First-principles data

Compound & Space group & Case & Method & Remark & Result \\
\hline
gas-phase dissociation GaEtCl → GaCl + C2H5 & - & - & PBE0-D3(BJ)//ωB97X-D3(BJ) & not checked against measurements & BDE at 0 K 0.72 eV \\
the gas-phase dissociative electron attachment e⁻ + MnCp(OH) → Mn(OH)⁻ + Cp & - & - & ωB97M-V//ωB97X-D3(BJ) & not checked against measurements & thermochemical onset at 0 K 2.24 eV \\
aqueous equilibrium [WO3(OH)]⁻ + Cl⁻ + H2O + H⁺ ⇌ [WO2Cl(OH)2(H2O)]⁻ & - & - & ωB97M-V/SMD//B3LYP-D4 with no outer waters and a literature proton hydration energy & not checked against measurements, and ωB97M-V/SMD's mean absolute error on binding constants is 8.1 log units & logarithmic equilibrium constant log K at 25 °C 4.4; standard Gibbs free energy of reaction at 25 °C -25.1 kJ/mol \\
gas-phase pre-insertion complex of ZrCl4 and SiF2 leading to Zr(SiClF2)Cl3 & - & calculated as a singlet & ωB97M-V//ωB97X-D3(BJ) & not checked against measurements & ΔH(298 K) relative to separated reactants -36.6 kJ/mol \\
a Si dangling bond (backed by one Ge, one O and one Si) near the interface of HfO2/SiO2 on Si0.75Ge0.25(001) strained to Si & - & 0.6 Å into the Si0.75Ge0.25 from interface 1, the upper (001) face of Si0.75Ge0.25 against SiO2, total charge 0, reaction: among the atoms of Si-Cl + H2O, a step that breaks Si-Cl and O-H and forms Si-O, Hf-Cl and O-H & r2SCAN+rVV10 & one path at one site in one model; not checked against measurements & energy of the reaction's starting structure, taking the isolated uncharged passivated site plus H2O in vacuum as zero -0.13 eV; final-state energy relative to the isolated neutral passivated site and gas-phase H2O -2.12 eV \\
gas-phase dissociative ionization e⁻ + Me2SO2 → CH3SO2CH2 + H⁺ + 2 e⁻ & - & parent molecule: dimethyl sulfone & PBE0-D3(BJ)//ωB97X-D3(BJ) & not checked against measurements & thermochemical onset at 0 K 17.93 eV \\
gaseous neopentasilane (Si5H12) & - & Si atom (bonded to 3 H and Si; one of 4 alike), isolated molecular species & r2SCAN ΔSCF on r2SCAN+rVV10 geometries & - & vacuum-referenced Si 2p3/2 core-level binding energy calibrated against one experimental peak 106.28 eV; Si 2p3/2 core-level shift with respect to Si bound to 4 H atoms in gaseous SiH4 -0.82 eV; Si 2p3/2 XPS shift due to initial-state effects, relative to Si with 4 bonded H neighbors in SiH4 vapor 0.16 eV; screening contribution to the Si 2p3/2 binding energy shift with respect to Si bound to 4 H atoms in gaseous SiH4 -0.98 eV \\
the gas-phase dissociative electron attachment e⁻ + NiOF → NiO + F⁻ & - & - & CCSD(T)//ωB97X-D3(BJ) & not checked against measurements; some of this molecule's thresholds have a large triples correction & thermochemical onset at 0 K 1.22 eV \\
molybdenum (Mo) & Im-3m, No. 229 & substitutional Zn solute on the Mo site at a coherent (112) twin boundary & r2SCAN & not checked against measurements & E_seg at the site nearest the fault plane, negative for binding 0.000 eV; segregation energy at the lowest-energy site near the fault (negative = bound) -0.201 eV \\
the reaction CH2C(O)O* → CH2CO* + O* on Cu(111) & - & - & optB88-vdW//rev-vdW-DF2 & the same calculation in rev-vdW-DF2 missed its lab check; the top lies below the separated reactants or products & activation barrier relative to the adsorbed reactant 0.86 eV \\
iPr-dad adsorbed on Si-terminated NiSi2(111) & - & iPr-dad: 1,4-diisopropyl-1,4-diazabutadiene & r2SCAN+rVV10//rev-vdW-DF2 & the same calculation in rev-vdW-DF2 missed its lab check on binding energies & ΔG_ads (harmonic approximation, 200 °C, 10 Pa) -1.45 eV; ΔG_ads (harmonic approximation, 300 °C, 10 Pa) -1.15 eV; ΔG_ads (harmonic approximation, 400 °C, 10 Pa) -0.84 eV \\
carborundum (SiC) & P6_3mc, No. 186 & I3 stacking fault, also called T2, on the (0001) plane & PBEsol on r2SCAN geometries & not checked against measurements & fault energy per unit area -50.0 mJ/m² \\
F⁻-promoted hydrolytic cleavage of the Si–N bond of Si(OH)3-N(SiH3)2 (a cluster representing silicon nitride) in water & - & reactants plus 3 explicit H2O, etchant conc. 1 M, direct non-adduct route & ωB97M-V/C-PCM//B3LYP-D4 & this method missed its lab check; ωB97M-V's Si-N barriers are far below those from measured etch rates & ΔG‡ at 25 °C (maximum rise in G from the reactants or any prior minimum) 94.2 kJ/mol; log10 of the pseudo-first-order Eyring rate constant per bond in s⁻¹ at 25 °C and 1 mol/L etchant -3.7 \\
isolated TiO2(100) slab of 8 cation layers cleaved from bulk anatase (I41/amd) & - & (2×1) surface cell of 72 Å², 7 H2O adsorbed per side & r2SCAN+rVV10 & not checked against measurements & avg. cation Bader charge, cation layer no. 1 from surface, avg. of both faces 2.35 e; avg. cation Bader charge, cation layer no. 2 from surface, avg. of both faces 2.36 e; avg. cation Bader charge, cation layer no. 3 from surface, avg. of both faces 2.36 e; avg. cation Bader charge, cation layer no. 4 from surface, avg. of both faces 2.36 e \\
elemental silicon-I & - & substitutional S & HSE06 & a further charge may be stable & maximum stable charge state 2 e; lower end of the stable charge-state range 0.00 e \\
(100) surface of AgCl & - & reaction Ag* + Cl* + CH4(g) → Ag(CH3)* + HCl(g) at a top Ag atom (originally bonded to 4 Cl), surface area of 1.81 nm² per cell & ωB97M-V//r2SCAN+rVV10 & not checked against measurements; includes a rearrangement of the surface; the whole slab distorted, so it may not be the real surface & reaction energy for uptake of the ligand 2.67 eV \\
the fcc Al(111) / CsCl-type RhAl(110) junction & - & listed from the bottom up, matched at 13:7 surface cells, strained by up to 1.3%, close-packed rows parallel & LAK + Landauer transport & the same calculation in r2SCAN missed its lab check on sharp joins of pure metals; an idealized interface & RA product 2.12 fΩ m²; average electron reflection coefficient, incident from the bottom Al 80.7 %; mean electron reflection probability, upper RhAl side 31.8 %; Landauer conductance per unit area 0.2656 ×10¹⁵ S/m² \\
alpha-aluminum(III) oxide & - & Si atom occupying an O lattice site, q = +4, Si relaxed off-site to a vacancy–interstitial-like geometry, no electron–phonon scattering, defect density 1e20 cm⁻³, T = 300 K, relaxation time approximation & HSE06 (partly with r2SCAN force constants) + T-matrix and Boltzmann transport & the same calculation in r2SCAN missed its lab check on dopants that give free carriers; the defect's scattering is probably a little low & 50% accumulation frequency of the lattice thermal conductivity 3.6 THz; phonon MFP at 50% thermal conductivity accumulation 51 nm \\
ion-pair production in the gas phase (e + RuH(PF3)2 → Ru(PF3)2⁺ + H⁻ + e) & - & - & r2SCAN-D4//ωB97X-D3(BJ) & not checked against measurements & thermochemical onset at 0 K 9.32 eV \\
layered hexagonal phase of GaN with titanium on 18.8% of the cation sites and a compensating cation-vacancy concentration of 6.25% of those sites, constrained to stay flat & - & fully relaxed, single Ga36Ti9N48 SQS & r2SCAN & not checked against measurements & a 3.342 Å; unit-cell dimension along the c axis 4.575 Å \\
amorphous SiO2 with 4.1×10¹⁴ OH/cm² & - & HfI4 adsorbed on a full inhibitor layer of butylphosphonic acid (bound by BuPO3H2 + OH* → PC4H10O3* + H2O; 3.4 per nm²), less one molecule per cell,, A = 1.45 nm² per cell & transition-state theory on HSE06-D3(BJ)//r2SCAN+rVV10 & not checked against measurements; one patch of a glass that a learned potential made; the slab has a lower form; with estimated vibrations & activation energy of non-dissociative desorption at 250 °C (Arrhenius) 2.54 eV; log10 of the molecular desorption rate constant in s⁻¹ at 150 °C -12.3; log10 of the molecular desorption rate constant in s⁻¹ at 250 °C -6.5; log10 of the molecular desorption rate constant in s⁻¹ at 350 °C -2.6 \\
(11-20) slab in vacuum with 10 cation layers cleaved from bulk wurtzite ZnO (space group P6_3mc) & - & each surface carrying 1 added H2O per 29 Å² & one-shot HSE06 on r2SCAN+rVV10 orbitals and geometries & not checked against measurements; sensitive to the arrangement of H; the k-mesh can miss a band edge & mean IE of the two faces 7.43 eV; electron affinity averaged over both surfaces 4.60 eV; computed band-gap energy (counting any surface states) 2.84 eV \\
gaseous hafnium tetrabromide (HfBr4) & - & Hf atom (bonded to 4 Br), isolated molecular species & RPBE ΔSCF on r2SCAN+rVV10 geometries & its lab check passed, but lacked some of these elements; less sure for a transition metal in a compound & Hf 4f7/2 core-level shift with respect to Hf bound to 4 Cl atoms in gaseous HfCl4 -0.44 eV \\
gallium monophosphide (GaP) & F-43m, No. 216 & substitutional Cd solute on the Ga site at a coherent (111) twin boundary, ortho-twin, in the -1 charge state & r2SCAN (VASP) & - & cadmium Bader net charge at the nearest site to the fault plane 0.6 e; minimum Cd–P separation for the site nearest the fault plane 2.500 Å; distance of the Cd atom from its nominal position when occupying the site nearest the fault plane 0.01 Å; net atomic charge of Cd from Bader analysis, far from the fault 0.6 e; smallest cadmium–phosphorus separation well away from the fault 2.495 Å; off-center displacement of Cd far from the fault 0.00 Å \\